Task: estimate the r2SCAN result for LiSm2CuO2Se2 (P-4m2).
Answer: density 6.76 g/cm³ and energy above competing phases -6 meV/atom

Task: estimate the r2SCAN+rVV10 result for La<sub>2</sub>Sb<sub>2</sub>SnTe<sub>3</sub> (P4/nmm, No. 129).
Answer: density 6.82 g/cm³, cohesive energy 4.32 eV/atom and states at Fermi level 0.275 per eV per atom

Task: estimate the r2SCAN result for Al<sub>3</sub>MgNb<sub>4</sub>O<sub>24</sub>Sr<sub>8</sub> (P4/m, No. 83).
Answer: density 5.39 g/cm³, energy above competing phases 25 meV/atom, cohesive energy 6.22 eV/atom and states at Fermi level 0.31 per eV per atom

Task: estimate the r2SCAN+rVV10 result for Bi<sub>5</sub>O<sub>5</sub>Sc<sub>9</sub> (C2/m, No. 12).
Answer: density 6.88 g/cm³, energy above competing phases 45 meV/atom, cohesive energy 5.55 eV/atom and states at Fermi level 0.31 per eV per atom

Task: estimate the r2SCAN result for Ga<sub>9</sub>Pt<sub>2</sub>Tm<sub>3</sub> (Immm, No. 71).
Answer: density 10.14 g/cm³, energy above competing phases 21 meV/atom and states at Fermi level 0.27 per eV per atom

Task: estimate the r2SCAN+U result for CoLi<sub>2</sub>NiO<sub>4</sub> (P2/m, No. 10).
Answer: density 4.97 g/cm³ and energy above competing phases 10 meV/atom

Task: estimate the r2SCAN result for molybdic oxide (I23, No. 197).
Answer: density 4.47 g/cm³, energy above competing phases -31 meV/atom and cohesive energy 5.61 eV/atom
In experiments on MoO3 (orthorhombic, Pnma), the cohesive energy is 2136 kJ/mol, or 5.535 eV per atom (atomization energy at 0 K). In experiments on MoO3 (rhombic, Pnma), the density is 4.7 g/cm³.

Task: estimate the r2SCAN result for BeK<sub>2</sub>S<sub>2</sub> (Ibam, No. 72).
Answer: density 2.14 g/cm³, energy above competing phases -44 meV/atom and cohesive energy 3.62 eV/atom

Task: estimate the r2SCAN result for IrSiTi (F-43m, No. 216).
Answer: density 8.93 g/cm³, cohesive energy 6.34 eV/atom and states at Fermi level 0.82 per eV per atom

Q: What does r2SCAN+rVV10 give for InNb<sub>2</sub>S<sub>4</sub>Sn (P-3m1, No. 164)?
A: The density is 5.48 g/cm³, the energy above competing phases is 45 meV/atom, the cohesive energy is 4.99 eV/atom and the states at Fermi level is 0.43 per eV per atom.

Task: estimate the r2SCAN result for CuGeLaO (P4/nmm, No. 129).
Answer: density 6.68 g/cm³, energy above competing phases 44 meV/atom, cohesive energy 5.38 eV/atom and states at Fermi level 0.28 per eV per atom

Q: What does r2SCAN+U give for Mo<sub>2</sub>O<sub>7</sub>P<sub>2</sub> (C2/c, No. 15)?
A: The density is 3.94 g/cm³ and the energy above competing phases is 148 meV/atom.

Q: What does r2SCAN give for AgC<sub>12</sub>Hf<sub>16</sub>S<sub>8</sub> (R3m, No. 160)?
A: The density is 9.41 g/cm³, the energy above competing phases is 65 meV/atom, the cohesive energy is 7.17 eV/atom and the states at Fermi level is 0.13 per eV per atom.

Task: estimate the r2SCAN+rVV10 result for Cu<sub>2</sub>LiS<sub>4</sub>Ta (P-42m, No. 111).
Answer: density 4.16 g/cm³, energy above competing phases 35 meV/atom and cohesive energy 4.71 eV/atom

Task: estimate the r2SCAN result for Ba<sub>2</sub>F<sub>7</sub>HMo<sub>2</sub>O<sub>5</sub> (P1, No. 1).
Answer: density 4.50 g/cm³, energy above competing phases 14 meV/atom and cohesive energy 5.14 eV/atom

Task: estimate the r2SCAN result for MgNi<sub>2</sub>Si<sub>2</sub> (I4/mmm, No. 139).
Answer: density 4.75 g/cm³, energy above competing phases 52 meV/atom, cohesive energy 4.47 eV/atom and states at Fermi level 0.47 per eV per atom

Task: estimate the r2SCAN+rVV10 result for PtRb<sub>6</sub>Te<sub>2</sub> (Immm, No. 71).
Answer: density 3.81 g/cm³, energy above competing phases 68 meV/atom and cohesive energy 2.56 eV/atom

Q: What does r2SCAN give for Cs<sub>3</sub>KP<sub>4</sub>Sn<sub>4</sub> (P6<sub>3</sub>mc, No. 186)?
A: The density is 4.36 g/cm³, the energy above competing phases is 35 meV/atom and the cohesive energy is 2.88 eV/atom.

Q: What does r2SCAN give for Pt<sub>5</sub>Sn<sub>4</sub>Zr<sub>4</sub> (P-43m, No. 215)?
A: The density is 11.17 g/cm³, the energy above competing phases is 145 meV/atom, the cohesive energy is 5.89 eV/atom and the states at Fermi level is 0.32 per eV per atom.

Q: What does r2SCAN give for BiN<sub>12</sub>Ni<sub>11</sub>Zr<sub>36</sub> (Pmm2, No. 25)?
A: The density is 7.26 g/cm³, the cohesive energy is 6.29 eV/atom and the states at Fermi level is 0.542 per eV per atom.

Q: What does r2SCAN+rVV10 give for Fe8SnSe18 (P-1)?
A: The density is 7.04 g/cm³, the energy above competing phases is 45 meV/atom and the cohesive energy is 3.70 eV/atom.

Q: What does r2SCAN give for Ge<sub>2</sub>PbPt<sub>3</sub> (Cmcm, No. 63)?
A: The density is 13.76 g/cm³, the energy above competing phases is 11 meV/atom, the cohesive energy is 4.99 eV/atom and the states at Fermi level is 0.36 per eV per atom.

Task: estimate the HSE06 result for Ca<sub>7</sub>Cu<sub>8</sub>MgO<sub>16</sub> (P-4m2, No. 115).
Answer: density 4.75 g/cm³ and energy above competing phases 39 meV/atom

Q: What does r2SCAN give for CuRuScZr (P4/nmm, No. 129)?
A: The density is 7.31 g/cm³, the energy above competing phases is 50 meV/atom, the cohesive energy is 5.41 eV/atom and the states at Fermi level is 0.56 per eV per atom.